At the rev-vdW-DF2 level, one Hf atom filling a monovacancy 1.2 Å beneath the Cu(110) surface shows a height of Hf relative to the top atomic plane of the clean surface of -0.93 angstrom, a shift of Hf from its lattice site of 0.23 angstrom, a nearest Hf–Cu separation of 2.59 angstrom, an AIM atomic charge q_Hf of 1.36 e and a maximum host-atom displacement of 0.26 angstrom.

According to rev-vdW-DF2, one Hf atom filling a monovacancy 4.3 Å beneath the Rh(111) surface has a height of Hf relative to the top atomic plane of the clean surface of -4.31 angstrom, a shift of Hf from its lattice site of 0.02 angstrom, a nearest Hf–Rh separation of 2.69 angstrom, an AIM atomic charge q_Hf of 1.57 e and a maximum host-atom displacement of 0.09 angstrom.

At the rev-vdW-DF2 level, one Hf atom filling a monovacancy 2.2 Å beneath the Ir(111) surface shows a height of Hf relative to the top atomic plane of the clean surface of -2.09 angstrom, a shift of Hf from its lattice site of 0.09 angstrom, a nearest Hf–Ir separation of 2.70 angstrom, an AIM atomic charge q_Hf of 1.67 e and a maximum host-atom displacement of 0.09 angstrom.

According to rev-vdW-DF2, substitutional Hf on one Si site 0.4 Å below the Si-terminated NbSi2(10-12) surface has a height of Hf relative to the top atomic plane of the clean surface of -0.02 angstrom, a shift of Hf from its lattice site of 0.39 angstrom, a nearest Hf–Si separation of 2.72 angstrom, a nearest Hf–Nb separation of 2.79 angstrom, an AIM atomic charge q_Hf of 0.82 e and a maximum host-atom displacement of 0.30 angstrom.

According to rev-vdW-DF2, substitutional Hf on one Si site 1.9 Å below the Si-terminated TaSi2(10-12) surface has a height of Hf relative to the top atomic plane of the clean surface of -1.96 angstrom, a shift of Hf from its lattice site of 0.15 angstrom, a nearest Hf–Si separation of 2.70 angstrom, a nearest Hf–Ta separation of 2.71 angstrom, an AIM atomic charge q_Hf of 0.98 e and a maximum host-atom displacement of 0.26 angstrom.

According to rev-vdW-DF2, substitutional Hf on one Si site 5.1 Å below the Si-terminated PtSi(011) surface (indexed with b < a < c) has a height of Hf relative to the top atomic plane of the clean surface of -5.09 angstrom, a shift of Hf from its lattice site of 0.41 angstrom, a nearest Hf–Pt separation of 2.58 angstrom, a nearest Hf–Si separation of 2.94 angstrom, an AIM atomic charge q_Hf of 1.73 e and a maximum host-atom displacement of 0.64 angstrom.

At the rev-vdW-DF2 level, substitutional Hf on one Si site 1.5 Å below the Si-terminated IrSi(011) surface (indexed with b < a < c) (remark: a whole plane shifted sideways, so it may depend on the slab's size) shows a height of Hf relative to the top atomic plane of the clean surface of -1.67 angstrom, a shift of Hf from its lattice site of 0.60 angstrom, a nearest Hf–Ir separation of 2.57 angstrom, a nearest Hf–Si separation of 2.80 angstrom, an AIM atomic charge q_Hf of 1.62 e and a maximum host-atom displacement of 0.68 angstrom.